Simulation summary

the silicon dangling-bond defect with one germanium, one oxygen and one silicon neighbor close to the interface of SiO₂ on Si₀.₅Ge₀.₅(001) strained to the silicon lattice constant (0.7 Å into the Si0.5Ge0.5 from interface 2, total charge 0, reaction: Si-H + H′2 → Si-H′ + HH′) was studied in HSE06 hybrid DFT (remark: one path at one site in one model; the reactants have a lower arrangement; this method missed its lab check), where its forward activation energy equals 1.57 eV.